According to DFT (r2SCAN), ordered SnSe₀.₅Te₀.₅ (P4/mmm, tetragonal) (fixed Ge₂SeTe cell) has a lowest Γ-point phonon frequency excluding acoustic modes (imaginary reported as negative) of 33.94 1/cm. According to DFT-PBEsol, Sc₂SbS (R3̄m, rhombohedral) (remark: without LO-TO splitting) has an ω_max(Γ) of 309 1/cm. According to WC, PdFeCl₄ (I4̄, tetragonal) (↑↓↑↓ spin order) has a calculated energy gap of 0.00 eV. At the rev-vdW-DF2 level, LaPdAl (P-6m2) shows an atomic volume of 23.3 A^3/atom. According to DFT-PBEsol, Pb₂ZnGe₂O₇ (P4̄2₁m, tetragonal) (6 GPa) has a median energy of optical excitations of 7.066 eV. According to r²SCAN+D3(BJ), Zr₃Se₂Te₄ (P3̄m1, trigonal) (under biaxial strain of -0.75% in the (0001) plane) has a lattice parameter a of 3.878 Å, a cell length c of 19.79 Å, a mass density of 6.068 g/cc, an average nearest-neighbor distance ⟨dNN⟩ of 2.826 Å, a minimum first-shell coordination distance d_min of Se of 2.711 Å and a d_max from Se to its first coordination shell of 2.711 Å. According to DFT (LDA), SrMnCl₄ (P2/m, monoclinic) (↑↑↓ spin order) has a net magnetic moment μ of 0.28 μB/atom. At the DFT (r2SCAN) level, Bi₂O₂S (Pnnm, orthorhombic) (remark: doubtful: the cell may not be fully relaxed) shows an effective mass of electrons of 0.21 mₑ. At the DFT (r2SCAN) level, LaLuRu2O6 (R3) shows an E_form of -2.27 eV/atom. According to GW (G0W0 from HSE06), Ba₃ZnSe₄ (R3̄c, rhombohedral) (under uniaxial strain of +0.8% in the [0001] direction) has an onset of the high-absorption region (α ≥ 10/μm) of 3.888 eV, a reflectivity R(λ = 589 nm) of 15.30 %, a refractive index at 589 nm of 2.285, an extinction coefficient κ (λ = 589 nm) of 0.000, a refractive index at 193 nm of 2.797 and an extinction coefficient κ (λ = 193 nm) of 1.520. According to DFT (LDA), NaAuTe (P63/mmc) has an elastic constant C44 of 9.05 GPa, a VRH Poisson's ratio of 0.339, a polycrystalline longitudinal elastic wave velocity vl of 2.857 km/s, a polycrystalline shear wave velocity of 1.409 km/s and a θD^el of 162.4 K. According to DFT (LDA), Pb₂NbO₄ (I4/mmm, tetragonal) (fixed Ba₂NbO₄ cell) has an electronic density of states near the Fermi level (within about 0.2 eV) of 0.395 states/eV per atom.